Simulation summary

1. B-Nb₂O₅, Wᵢ center: DD-RSH-CAM nearest-neighbour W–O distance, charge state +2 1.95 angstrom, nearest-neighbour W–O distance, charge state +1 2.02 angstrom, nearest-neighbour W–O distance, charge state 0 2.06 angstrom
2. zircon-type HfSiO₄, Wᵢ center: DD-RSH-CAM nearest-neighbour W–O distance, charge state +4 1.75 angstrom